Calculated properties

Task: estimate the GGA-PBEsol result for Mg₂PdZn (P4/mmm, no. 123) (ε_[001] = +0.5%, uniaxial).
Answer: DOS near E_F (about ±0.2 eV) 0.303 states/eV per atom

Q: What does GGA-PBE give for Fe₂Co₄InSb (R3̄m, no. 166) (+6.75% [112̄0]/[11̄00] shear strain) (remark: doubtful)?
A: The DOS near E_F (about ±0.2 eV) is 0.709 states/eV per atom and the electron spin polarization in an energy window around E_F is -49.53 %.

Task: estimate the GGA-PBEsol result for ordered Hf₀.₂₅Ti₀.₇₅Si₀.₇₅Ge₀.₂₅ (Pm, no. 6) ((010) biaxial strain, ε = +3.6%).
Answer: DOS near E_F (about ±0.2 eV) 0.375 states/eV per atom

Task: estimate the GGA-PBEsol result for ordered CdGeS₁.₅Te₀.₅ (Pmmm, no. 47).
Answer: DOS near E_F (about ±0.2 eV) 0.122 states/eV per atom

Q: What does GGA-PBEsol give for 2H-silver ((101̄0) biaxial strain, ε = -1.2%)?
A: The DOS near E_F (about ±0.2 eV) is 0.285 states/eV per atom, the average band velocity magnitude at E_F is 12.97 10⁵ m/s, the elastic strain energy is 2.585 meV per atom and the direction-averaged in-plane stress σ_ip (positive for tension) is -2.081 GPa.

Task: estimate the PBE+SOC result for Ag₂PdSn (Pm, no. 6) ((001) biaxial strain, ε = -1%).
Answer: DOS near E_F (about ±0.2 eV) 0.381 states/eV per atom

Task: estimate the LDA result for beta-MoNi₄.
Answer: DOS near E_F (about ±0.2 eV) 1.013 states/eV per atom

Task: estimate the GGA-PBE result for Zr₃CN₂ (P3̄m1, no. 164) ((0001) biaxial strain, ε = -1%).
Answer: DOS near E_F (about ±0.2 eV) 0.296 states/eV per atom